PET-OMat-S+D3(BJ) (machine-learned potential) predicts that ordered InTe0.5S0.5 (P3m1) has a Hill shear modulus of 13.75 GPa, a polycrystalline Young's modulus (Hill) of 35.42 GPa, an elastic tensor component C11 of 59.03 GPa, an elastic tensor component C12 of 22.62 GPa, an elastic tensor component C13 of 14.67 GPa and an elastic tensor component C33 of 37.74 GPa. PET-OMAD-S (machine-learned potential) gives In2GaBAl4N8 (Cm) a Hill shear modulus of 92.81 GPa, a polycrystalline Young's modulus (Hill) of 238.1 GPa, a maximum zone-centre vibrational frequency of the computational cell of 809.8 cm^-1 and a ΔH_mix relative to InGaAl2N4 (Pm) and InBAl2N4 (Pm) of 18.41 meV per atom. SevenNet-0+D3(BJ) (machine-learned potential) predicts that Sc4Zr3O12 (R-3) has a Hill shear modulus of 78.14 GPa, a polycrystalline Young's modulus (Hill) of 203.4 GPa, an elastic tensor component C11 of 313.3 GPa, an elastic tensor component C12 of 155.7 GPa, an elastic tensor component C13 of 128.2 GPa and an elastic tensor component C33 of 175.7 GPa. PET-OMat-S (machine-learned potential) predicts that ordered HgS0.5Se0.5 (P3m1) has a Hill shear modulus of 14.71 GPa, a polycrystalline Young's modulus (Hill) of 39.77 GPa, an elastic tensor component C11 of 64.26 GPa, an elastic tensor component C12 of 37.24 GPa, an elastic tensor component C13 of 30.48 GPa and an elastic tensor component C33 of 77.15 GPa. PET-MAD-S 1.6+D3(BJ) (machine-learned potential) predicts that In3Se2S (Cm) has a Hill shear modulus of 16.01 GPa, a polycrystalline Young's modulus (Hill) of 40.80 GPa and a ν_H of 0.274. PET-OMAD-S+D3(BJ) (machine-learned potential) gives ordered CsPbI0.5Br2.5 (I4/mmm) a Hill shear modulus of 8.77 GPa, a polycrystalline Young's modulus (Hill) of 23.24 GPa, a maximum zone-centre vibrational frequency of the computational cell of 174.5 cm^-1, a ν_H of 0.325, a polycrystalline longitudinal sound velocity of 2.602 km s⁻¹ and a v_t (polycrystal) of 1.325 km s⁻¹. PET-OMAD-S (machine-learned potential) predicts that SnPbSe2 (P4/mmm) has a Hill shear modulus of 22.09 GPa, a polycrystalline Young's modulus (Hill) of 57.28 GPa, a ΔH_mix relative to PbSe (Fm-3m) and SnSe (Fm-3m) of 4.163 meV per atom, a ν_H of 0.296, a polycrystalline longitudinal sound velocity of 3.228 km s⁻¹ and a v_t (polycrystal) of 1.737 km s⁻¹. PET-OMat-S (machine-learned potential) gives NbMoPd2Si2 (Pmn21) a Hill shear modulus of 78.21 GPa and a polycrystalline Young's modulus (Hill) of 206.8 GPa.